At the r²SCAN-D4//ωB97X-D3(BJ) level, the dissociative (e,2e) ionization of gas-phase Rh(PH3) to Rh⁺ and neutral PH3 (remark: not checked against measurements; an atom's spin-orbit lowering may be too small) shows a 0 K thermochemical limit for the reaction of 9.60 eV.
According to DFT (r2SCAN), ZrO2:Ce (Pca2₁, Ce on 6.25% of cation sites) ((001)-oriented film, ε = -1% (biaxial), one Zr30Ce2O64 special quasirandom structure, monodomain, x1 along the long cell axis, x3 along P referenced to fluorite) (remark: not checked against measurements) has a piezoelectric strain coefficient d33,f of a clamped thin film, normal to the film plane of -3.15 pm/V.